Relaxed structures from a DFT study of AlAs (F-43m); under a constant hydrostatic pressure of 8 GPa, in tension along [100]

They can include metastable forms, forms that only their symmetry keeps from distorting, and reference structures, such as a clean host or a free molecule. Many lattices were held, and may come from another functional.

The crystal (AlAs), relaxed in r2SCAN with its tensile strain held at 1% and its other strains free, under a hydrostatic pressure of 8 GPa:
{"group": "I-4m2", "cell": {"a": 3.883, "c": 5.567}, "sites": [["Al", "2a", 0, 0, 0], ["As", "2d", 0, 0.5, 0.75]]}

The crystal (AlAs), relaxed in r2SCAN with its tensile strain held at 2.5% and its other strains free, under a hydrostatic pressure of 8 GPa:
{"group": "I-4m2", "cell": {"a": 3.862, "c": 5.65}, "sites": [["Al", "2a", 0, 0, 0], ["As", "2d", 0, 0.5, 0.75]]}

The crystal (AlAs), relaxed in r2SCAN with its tensile strain held at 5% and its other strains free, under a hydrostatic pressure of 8 GPa:
{"group": "I-4m2", "cell": {"a": 3.828, "c": 5.787}, "sites": [["Al", "2a", 0, 0, 0], ["As", "2d", 0, 0.5, 0.75]]}

The crystal (AlAs), relaxed in r2SCAN with its tensile strain held at 7.5% and its other strains free, under a hydrostatic pressure of 8 GPa:
{"group": "I-4m2", "cell": {"a": 3.797, "c": 5.925}, "sites": [["Al", "2a", 0, 0, 0], ["As", "2d", 0, 0.5, 0.75]]}

The crystal (AlAs), relaxed in r2SCAN with its tensile strain held at 10% and its other strains free, under a hydrostatic pressure of 8 GPa:
{"group": "I-4m2", "cell": {"a": 3.769, "c": 6.063}, "sites": [["Al", "2a", 0, 0, 0], ["As", "2d", 0, 0.5, 0.75]]}

The crystal (AlAs), relaxed in r2SCAN with its tensile strain held at 12.5% and its other strains free, under a hydrostatic pressure of 8 GPa:
{"group": "I-4m2", "cell": {"a": 3.742, "c": 6.201}, "sites": [["Al", "2a", 0, 0, 0], ["As", "2d", 0, 0.5, 0.75]]}

The crystal (AlAs), relaxed in r2SCAN with its tensile strain held at 15% and its other strains free, under a hydrostatic pressure of 8 GPa:
{"group": "I-4m2", "cell": {"a": 3.719, "c": 6.339}, "sites": [["Al", "2a", 0, 0, 0], ["As", "2d", 0, 0.5, 0.75]]}

The crystal (AlAs), relaxed in r2SCAN with its tensile strain held at 17.5% and its other strains free, under a hydrostatic pressure of 8 GPa:
{"group": "I-4m2", "cell": {"a": 3.698, "c": 6.476}, "sites": [["Al", "2a", 0, 0, 0], ["As", "2d", 0, 0.5, 0.75]]}

The crystal (AlAs), relaxed in r2SCAN with its tensile strain held at 20% and its other strains free, under a hydrostatic pressure of 8 GPa:
{"group": "I-4m2", "cell": {"a": 3.679, "c": 6.614}, "sites": [["Al", "2a", 0, 0, 0], ["As", "2d", 0, 0.5, 0.75]]}

The crystal (AlAs), relaxed in r2SCAN with its tensile strain held at 22.5% and its other strains free, under a hydrostatic pressure of 8 GPa:
{"group": "I-4m2", "cell": {"a": 3.663, "c": 6.752}, "sites": [["Al", "2a", 0, 0, 0], ["As", "2d", 0, 0.5, 0.75]]}

The crystal (AlAs), relaxed in r2SCAN with its tensile strain held at 25% and its other strains free, under a hydrostatic pressure of 8 GPa:
{"group": "I-4m2", "cell": {"a": 3.648, "c": 6.89}, "sites": [["Al", "2a", 0, 0, 0], ["As", "2d", 0, 0.5, 0.75]]}

The crystal (AlAs), relaxed in r2SCAN with its tensile strain held at 27.5% and its other strains free, under a hydrostatic pressure of 8 GPa:
{"group": "I-4m2", "cell": {"a": 3.634, "c": 7.028}, "sites": [["Al", "2a", 0, 0, 0], ["As", "2d", 0, 0.5, 0.75]]}

The crystal (AlAs), relaxed in r2SCAN with its tensile strain held at 32.5% and its other strains free, under a hydrostatic pressure of 8 GPa:
{"group": "I-4m2", "cell": {"a": 3.565, "c": 7.303}, "sites": [["Al", "2a", 0, 0, 0], ["As", "2d", 0, 0.5, 0.75]]}

The crystal (AlAs), relaxed in r2SCAN with its tensile strain held at 35% and its other strains free, under a hydrostatic pressure of 8 GPa:
{"group": "I-4m2", "cell": {"a": 3.498, "c": 7.441}, "sites": [["Al", "2a", 0, 0, 0], ["As", "2d", 0, 0.5, 0.75]]}

The crystal (AlAs), relaxed in r2SCAN with its tensile strain held at 30% and its other strains free, under a hydrostatic pressure of 8 GPa:
{"group": "I-4m2", "cell": {"a": 3.603, "c": 7.165}, "sites": [["Al", "2a", 0, 0, 0], ["As", "2d", 0, 0.5, 0.75]]}

The crystal (AlAs), relaxed in PBEsol with its tensile strain held at 1% and its other strains free, under a hydrostatic pressure of 8 GPa:
{"group": "I-4m2", "cell": {"a": 3.877, "c": 5.56}, "sites": [["Al", "2a", 0, 0, 0], ["As", "2d", 0, 0.5, 0.75]]}

The crystal (AlAs), relaxed in PBEsol with its tensile strain held at 2.5% and its other strains free, under a hydrostatic pressure of 8 GPa:
{"group": "I-4m2", "cell": {"a": 3.855, "c": 5.642}, "sites": [["Al", "2a", 0, 0, 0], ["As", "2d", 0, 0.5, 0.75]]}

The crystal (AlAs), relaxed in PBEsol with its tensile strain held at 5% and its other strains free, under a hydrostatic pressure of 8 GPa:
{"group": "I-4m2", "cell": {"a": 3.82, "c": 5.78}, "sites": [["Al", "2a", 0, 0, 0], ["As", "2d", 0, 0.5, 0.75]]}

The crystal (AlAs), relaxed in PBEsol with its tensile strain held at 7.5% and its other strains free, under a hydrostatic pressure of 8 GPa:
{"group": "I-4m2", "cell": {"a": 3.788, "c": 5.918}, "sites": [["Al", "2a", 0, 0, 0], ["As", "2d", 0, 0.5, 0.75]]}

The crystal (AlAs), relaxed in PBEsol with its tensile strain held at 10% and its other strains free, under a hydrostatic pressure of 8 GPa:
{"group": "I-4m2", "cell": {"a": 3.757, "c": 6.055}, "sites": [["Al", "2a", 0, 0, 0], ["As", "2d", 0, 0.5, 0.75]]}

The crystal (AlAs), relaxed in PBEsol with its tensile strain held at 12.5% and its other strains free, under a hydrostatic pressure of 8 GPa:
{"group": "I-4m2", "cell": {"a": 3.73, "c": 6.193}, "sites": [["Al", "2a", 0, 0, 0], ["As", "2d", 0, 0.5, 0.75]]}

The crystal (AlAs), relaxed in PBEsol with its tensile strain held at 15% and its other strains free, under a hydrostatic pressure of 8 GPa:
{"group": "I-4m2", "cell": {"a": 3.704, "c": 6.33}, "sites": [["Al", "2a", 0, 0, 0], ["As", "2d", 0, 0.5, 0.75]]}

The crystal (AlAs), relaxed in PBEsol with its tensile strain held at 17.5% and its other strains free, under a hydrostatic pressure of 8 GPa:
{"group": "I-4m2", "cell": {"a": 3.681, "c": 6.468}, "sites": [["Al", "2a", 0, 0, 0], ["As", "2d", 0, 0.5, 0.75]]}

The crystal (AlAs), relaxed in PBEsol with its tensile strain held at 20% and its other strains free, under a hydrostatic pressure of 8 GPa:
{"group": "I-4m2", "cell": {"a": 3.661, "c": 6.606}, "sites": [["Al", "2a", 0, 0, 0], ["As", "2d", 0, 0.5, 0.75]]}

The crystal (AlAs), relaxed in PBEsol with its tensile strain held at 22.5% and its other strains free, under a hydrostatic pressure of 8 GPa:
{"group": "I-4m2", "cell": {"a": 3.641, "c": 6.743}, "sites": [["Al", "2a", 0, 0, 0], ["As", "2d", 0, 0.5, 0.75]]}

The crystal (AlAs), relaxed in PBEsol with its tensile strain held at 25% and its other strains free, under a hydrostatic pressure of 8 GPa:
{"group": "I-4m2", "cell": {"a": 3.616, "c": 6.881}, "sites": [["Al", "2a", 0, 0, 0], ["As", "2d", 0, 0.5, 0.75]]}

The crystal (AlAs), relaxed in PBEsol with its tensile strain held at 30% and its other strains free, under a hydrostatic pressure of 8 GPa:
{"group": "I-4m2", "cell": {"a": 3.53, "c": 7.156}, "sites": [["Al", "2a", 0, 0, 0], ["As", "2d", 0, 0.5, 0.75]]}

The crystal (AlAs), relaxed in PBEsol with its tensile strain held at 28.75% and its other strains free, under a hydrostatic pressure of 8 GPa:
{"group": "I-4m2", "cell": {"a": 3.561, "c": 7.087}, "sites": [["Al", "2a", 0, 0, 0], ["As", "2d", 0, 0.5, 0.75]]}

The crystal (AlAs), relaxed in PBEsol with its tensile strain held at 27.5% and its other strains free, under a hydrostatic pressure of 8 GPa:
{"group": "I-4m2", "cell": {"a": 3.581, "c": 7.019}, "sites": [["Al", "2a", 0, 0, 0], ["As", "2d", 0, 0.5, 0.75]]}

The crystal (AlAs), relaxed in RPBE with its tensile strain held at 1% and its other strains free, under a hydrostatic pressure of 8 GPa:
{"group": "I-4m2", "cell": {"a": 3.929, "c": 5.633}, "sites": [["Al", "2a", 0, 0, 0], ["As", "2d", 0, 0.5, 0.75]]}

The crystal (AlAs), relaxed in RPBE with its tensile strain held at 2.5% and its other strains free, under a hydrostatic pressure of 8 GPa:
{"group": "I-4m2", "cell": {"a": 3.908, "c": 5.717}, "sites": [["Al", "2a", 0, 0, 0], ["As", "2d", 0, 0.5, 0.75]]}

The crystal (AlAs), relaxed in RPBE with its tensile strain held at 5% and its other strains free, under a hydrostatic pressure of 8 GPa:
{"group": "I-4m2", "cell": {"a": 3.874, "c": 5.856}, "sites": [["Al", "2a", 0, 0, 0], ["As", "2d", 0, 0.5, 0.75]]}

The crystal (AlAs), relaxed in RPBE with its tensile strain held at 7.5% and its other strains free, under a hydrostatic pressure of 8 GPa:
{"group": "I-4m2", "cell": {"a": 3.842, "c": 5.996}, "sites": [["Al", "2a", 0, 0, 0], ["As", "2d", 0, 0.5, 0.75]]}

The crystal (AlAs), relaxed in RPBE with its tensile strain held at 10% and its other strains free, under a hydrostatic pressure of 8 GPa:
{"group": "I-4m2", "cell": {"a": 3.813, "c": 6.135}, "sites": [["Al", "2a", 0, 0, 0], ["As", "2d", 0, 0.5, 0.75]]}

The crystal (AlAs), relaxed in RPBE with its tensile strain held at 12.5% and its other strains free, under a hydrostatic pressure of 8 GPa:
{"group": "I-4m2", "cell": {"a": 3.787, "c": 6.274}, "sites": [["Al", "2a", 0, 0, 0], ["As", "2d", 0, 0.5, 0.75]]}

The crystal (AlAs), relaxed in RPBE with its tensile strain held at 15% and its other strains free, under a hydrostatic pressure of 8 GPa:
{"group": "I-4m2", "cell": {"a": 3.763, "c": 6.414}, "sites": [["Al", "2a", 0, 0, 0], ["As", "2d", 0, 0.5, 0.75]]}

The crystal (AlAs), relaxed in RPBE with its tensile strain held at 17.5% and its other strains free, under a hydrostatic pressure of 8 GPa:
{"group": "I-4m2", "cell": {"a": 3.74, "c": 6.553}, "sites": [["Al", "2a", 0, 0, 0], ["As", "2d", 0, 0.5, 0.75]]}

The crystal (AlAs), relaxed in RPBE with its tensile strain held at 20% and its other strains free, under a hydrostatic pressure of 8 GPa:
{"group": "I-4m2", "cell": {"a": 3.721, "c": 6.693}, "sites": [["Al", "2a", 0, 0, 0], ["As", "2d", 0, 0.5, 0.75]]}

The crystal (AlAs), relaxed in RPBE with its tensile strain held at 22.5% and its other strains free, under a hydrostatic pressure of 8 GPa:
{"group": "I-4m2", "cell": {"a": 3.704, "c": 6.832}, "sites": [["Al", "2a", 0, 0, 0], ["As", "2d", 0, 0.5, 0.75]]}

The crystal (AlAs), relaxed in RPBE with its tensile strain held at 25% and its other strains free, under a hydrostatic pressure of 8 GPa:
{"group": "I-4m2", "cell": {"a": 3.686, "c": 6.972}, "sites": [["Al", "2a", 0, 0, 0], ["As", "2d", 0, 0.5, 0.75]]}

The crystal (AlAs), relaxed in RPBE with its tensile strain held at 27.5% and its other strains free, under a hydrostatic pressure of 8 GPa:
{"group": "I-4m2", "cell": {"a": 3.66, "c": 7.111}, "sites": [["Al", "2a", 0, 0, 0], ["As", "2d", 0, 0.5, 0.75]]}

The crystal (AlAs), relaxed in RPBE with its tensile strain held at 30% and its other strains free, under a hydrostatic pressure of 8 GPa:
{"group": "I-4m2", "cell": {"a": 3.622, "c": 7.25}, "sites": [["Al", "2a", 0, 0, 0], ["As", "2d", 0, 0.5, 0.75]]}

The crystal (AlAs), relaxed in RPBE with its tensile strain held at 32.5% and its other strains free, under a hydrostatic pressure of 8 GPa:
{"group": "I-4m2", "cell": {"a": 3.552, "c": 7.39}, "sites": [["Al", "2a", 0, 0, 0], ["As", "2d", 0, 0.5, 0.75]]}

The crystal (AlAs), relaxed in RPBE with its tensile strain held at 31.25% and its other strains free, under a hydrostatic pressure of 8 GPa:
{"group": "I-4m2", "cell": {"a": 3.591, "c": 7.32}, "sites": [["Al", "2a", 0, 0, 0], ["As", "2d", 0, 0.5, 0.75]]}

The crystal (AlAs), relaxed in RPBE with its tensile strain held at 28.89% and its other strains free, under a hydrostatic pressure of 8 GPa:
{"group": "I-4m2", "cell": {"a": 3.637, "c": 7.189}, "sites": [["Al", "2a", 0, 0, 0], ["As", "2d", 0, 0.5, 0.75]]}
